With PBEsol ΔSCF on r2SCAN+rVV10 geometries, we obtain for bare Ni(111) (remark: its calibration, in a metal, may not carry over) a core-level Ni 2p3/2 binding energy (interior line, in the bulk, from the Fermi level, calibrated to one measured line) of 852.10 eV.

Calculations on a surface Ni atom (bonded to 6 Al and 3 Ni, and to O of the adsorbate; 0.2 Å below the adsorbate-free surface's top heavy atom) beside intact adsorbed SO2 on bare NiAl(110) (coverage 1.08 per nm²) with RPBE ΔSCF on r2SCAN+rVV10 geometries (remark: its lab check passed, but had no case like this) yield a core-level Ni 2p3/2 binding energy (from the Fermi level, calibrated to one measured line) of 852.28 eV and a core-level Ni 2p3/2 binding-energy shift (relative to the substrate's own line) of -0.59 eV.

Calculations on a surface Ni atom (bonded to 4 Si, and to Cl of the adsorbate; 0.2 Å above the adsorbate-free surface's top heavy atom; one of 2 alike) beside intact adsorbed SiMeCl3 on pristine NiSi(010) in the Pnma setting with b as the smallest lattice parameter (coverage = 0.89/nm2) with PBEsol ΔSCF on r2SCAN+rVV10 geometries (remark: its lab check passed, but had no case like this; the thin slab distorts; the surface is metastable, as it has a lower form; its calibration, in a metal, may not carry over; at best metastable, as a reacted form is lower) yield a core-level Ni 2p3/2 binding energy (from the Fermi level, calibrated to one measured line) of 852.83 eV.

With PBEsol ΔSCF on r2SCAN+rVV10 geometries, we obtain for a Ni atom (bonded to 2 O and 2 N) of gaseous bis(1-dimethylamino-2-methyl-2-propoxo)nickel (Ni(dmamp)2) (one molecule in free space) (remark: its lab check passed, but lacked some of these elements; its calibration, in a metal, may not carry over; functionals disagree widely; less sure for a transition metal in a compound) a core-level Ni 2p3/2 binding energy (from the vacuum level, calibrated to one measured line) of 858.65 eV.